a free-standing (001) film of 8 cation layers cut from tetragonal (P42/nmc) Hf0.5Zr0.5O2, indexed on a 3.6 × 3.6 × 5.2 Å cell, Hf and Zr in alternate planes, with 2 H2O taken up on each face per 26 Å² cell by r²SCAN+rVV10 (remark: not checked against measurements; it may have no barrier to the lower form; only metastable) => E_form from bulk monoclinic P21/c and free molecular H2O at 0 K 94.9 meV per cation, excess energy over the most stable geometry identified for the same slab 78 meV per cation